- Pb2CdSeSTe (Cm): LDA volume 26 Å³/atom
- IrRhHgGa (F-43m): PET-OMAD-S (machine-learned potential) (remark: without LO-TO splitting) highest zone-center phonon 181 cm-1